Simulation summary

monoclinic WAs$_{2}$ (C2/m, no. 12), bromine dopant on an arsenic site (6-fold site), 1 in 24 by r2SCAN → lattice constant a 9.159 Å, unit-cell edge length b 3.382 Å, lattice parameter c 7.648 Å, mean dopant-site bond length (CN = 6) 2.743 Å, atomic volume change ΔΩ/Ω0 1.389 %
Ca1 F6 La1 Na1 (P3, #143), Y_La, 1 out of 6 by r2SCAN → lattice constant a 6.041 Å, lattice parameter c 3.722 Å, mean dopant-site bond length (CN = 9) 2.336 Å, atomic volume change ΔΩ/Ω0 -1.446 %
C2 Mo3 N2 Ti1 (P-6m2, #187) by r2SCAN → lattice constant a 2.902 Å, lattice parameter c 11.29 Å
Co1 Cu1 Ni1 Ti1 (F-43m, #216), Pt_Ni, 1 out of 8 by r2SCAN → lattice constant a 5.746 Å, mean dopant-site bond length (CN = 8) 2.556 Å, atomic volume change ΔΩ/Ω0 1.513 %